ordered GeS₀.₂₅Se₀.₅Te₀.₂₅ [Pm], -2.25% uniaxial strain along [010] | GLLB-SC | hole mass (harmonic mean over directions): 0.365 m_e
ordered Na₀.₅Li₀.₅S [P3m1], +1.5% biaxial strain in the (0001) plane | PET-OMat-S (machine-learned potential) | energy relative to the unstrained cell: 1.984 meV/atom | mean in-plane stress, positive in tension: 1.029 GPa